Computed values

At the r²SCAN+rVV10 with HSE06 band edges level, interstitial H in HgCd7Te8 (F-43m) (in the growth that favours it most) shows an energy of formation for net charge +1 with the electron chemical potential at the VBM of 1.07 eV and an energy of formation for net charge -1 with the electron chemical potential at the VBM of 3.25 eV.
According to r²SCAN+rVV10 with HSE06 band edges, Cd vacancy in HgCd3Se4 (Pmn21) (site 4b at 0.25 0.67 0.0, in the growth that favours it most) has an energy of formation for net charge +4 with the electron chemical potential at the VBM of 1.84 eV, an energy of formation for net charge +3 with the electron chemical potential at the VBM of 1.47 eV, an energy of formation for net charge +2 with the electron chemical potential at the VBM of 1.31 eV, an energy of formation for net charge +1 with the electron chemical potential at the VBM of 2.30 eV, an energy of formation for net charge 0 with the electron chemical potential at the VBM of 1.80 eV and an energy of formation for net charge -1 with the electron chemical potential at the VBM of 2.22 eV.